Calculated properties

We ran DFT-r2SCAN on tetragonal ordered Mg0.5Cd0.5GeAs2 (#82) and found that its electron band mass is 0.06 mₑ.
When A-type Lu2O3 (#164) is calculated with DFT-r2SCAN, the electron band mass is 0.42 mₑ.
We ran PBE+D3(BJ) on rhombohedral Bi2SSeTe (#160) (remark: doubtful: the gap is so narrow that the bands may be inverted) and found that its electron band mass is 0.14 mₑ.
When a two-dimensional (2D) nanosheet of monoclinic ordered W0.5Mo0.5S2 (#8) (2 layers) is calculated with DFT (LDA) (remark: doubtful), the electron band mass is 0.78 mₑ.